DFT results

DFT (PBEsol) gives a neutral Mn antisite on the P site in tetragonal CaMnRhP2 (I-4m2) (25-atom simulation cell, with respect to the elemental phases) (remark: doubtful) a ΔEf of 2.97 eV.

r2SCAN meta-GGA predicts that a neutral In vacancy (next to 3 N) in In3Al3N2As4 (P3m1) (36-atom cell, from the pure elements) has a ΔEf of 4.30 eV.

r²SCAN+D3(BJ)-ATM gives a neutral Sr-site vacancy in orthorhombic BaSrSi (Pnma) (24-atom simulation cell, with respect to the elemental phases) a ΔEf of 2.52 eV.

TM gives a neutral Sc-site vacancy (14-fold site) in tetragonal Sc4PdGa3 (P4/mmm) (32-atom simulation cell, with respect to the elemental phases) (remark: doubtful: it includes the strain energy of another functional's geometry) a ΔEf of 2.31 eV.

r²SCAN+D3(BJ)-ATM gives a neutral Ti-site vacancy in tetragonal bismuth sodium titanate (P4mm) (40-atom simulation cell, with respect to the elemental phases) a ΔEf of 12.84 eV.

PBEsol+D3(BJ) gives a neutral O-site vacancy in orthorhombic Cd2OS (Cmc21) (32-atom simulation cell, with respect to the elemental phases) (remark: doubtful: it includes the strain energy of another functional's geometry) a ΔEf of 3.19 eV.

r2SCAN meta-GGA gives the neutral O interstitial in trigonal Y3ZnGa3Ge2 (P31m) (27-atom simulation cell, with respect to the elemental phases) a ΔEf of -3.26 eV.

r2SCAN meta-GGA gives a neutral Ni antisite on the Al site (10-fold site) in monoclinic MgNi4Al8 (C2/m) (26-atom simulation cell, with respect to the elemental phases) a ΔEf of -0.25 eV.

HSE06 hybrid DFT predicts that a neutral Ga-site vacancy (site 2 of 2) in orthorhombic Ga2NAs (Pmc21) (32-atom simulation cell, with respect to the elemental phases) (remark: doubtful: it includes the strain energy of another functional's geometry) has a ΔEf of 3.36 eV.

PBEsol+D3(BJ) gives the neutral Sn self-interstitial in trigonal Sn2Ge2SSe7 (P3m1) (36-atom simulation cell, with respect to the elemental phases) (remark: doubtful: it includes the strain energy of another functional's geometry) a ΔEf of -0.67 eV.

SevenNet-l3i5 (machine-learned potential) gives a neutral Zn antisite on the Cd site in monoclinic CdZn3S2Se2 (Pm) (32-atom simulation cell, with respect to the elemental phases) a ΔEf of -0.23 eV.

SevenNet-0 (machine-learned potential) predicts that a neutral Pb antisite on the Sr site in tetragonal Sr4PbO5 (I4) (30-atom simulation cell, with respect to the elemental phases) has a ΔEf of 3.48 eV.

DFT (PBEsol) predicts that a neutral Al antisite on the Pt site (next to 8 Pt and 4 Ta) in tetragonal TaPt6Al (P4/mmm) (32-atom simulation cell, with respect to the elemental phases) has a ΔEf of 0.56 eV.

SG4 predicts that a neutral Ba-on-La antisite in BaLa2Se3 (P-3m1) (24-atom cell, from the pure elements) has a ΔEf of 0.32 eV.

r2SCAN meta-GGA predicts that a neutral Fe vacancy (14-fold site) in FeCoAl (P3m1) (36-atom cell, from the pure elements) has a ΔEf of 0.70 eV.

DFT-LDA predicts that a neutral Cu-site vacancy (site 4 of 5) in orthorhombic SrMgCu10 (Pmmm) (24-atom simulation cell, with respect to the elemental phases) (remark: doubtful: it includes the strain energy of another functional's geometry) has a ΔEf of 0.83 eV.

DFT-LDA predicts that the neutral Zn self-interstitial in rhombohedral Cd4Zn3S4Se3 (R3m) (42-atom simulation cell, with respect to the elemental phases) (remark: doubtful: it includes the strain energy of another functional's geometry) has a ΔEf of 2.16 eV.

HSE06 hybrid DFT predicts that a neutral Mg-site vacancy (next to 12 Mg) in hexagonal Mg14ZrNi (P-6m2) (32-atom simulation cell, with respect to the elemental phases) (remark: doubtful: it includes the strain energy of another functional's geometry) has a ΔEf of 0.75 eV.

r2SCAN meta-GGA predicts that a neutral W-site vacancy in rhombohedral WMo5N6 (R32) (48-atom simulation cell, with respect to the elemental phases) has a ΔEf of -1.56 eV.

r²SCAN+D3(BJ) gives a neutral Te-site vacancy (6-fold site) in orthorhombic TaTe5 (Cmcm) (36-atom supercell, Ta-rich conditions) (remark: doubtful) a ΔEf of 0.21 eV.

r²SCAN+rVV10 gives a neutral Ni-site vacancy (3-fold site) in monoclinic HfTi2Ni2Si3 (Pm) (32-atom simulation cell, with respect to the elemental phases) a ΔEf of 1.08 eV.

r2SCAN meta-GGA predicts that a neutral Ti-on-W antisite (site 1 of 2) in TiWN2 (P3m1) (32-atom cell, from the pure elements) has a ΔEf of -2.48 eV.

GAM gives a neutral F-site vacancy in rhombohedral manganese hexafluorotitanate (R-3) (32-atom simulation cell, with respect to the elemental phases) (remark: doubtful: it includes the strain energy of another functional's geometry) a ΔEf of 4.89 eV.

DFT (PBEsol) gives a neutral Li interstitial in Li3As (P63/mmc) (24-atom cell, As-rich) a ΔEf of 1.59 eV.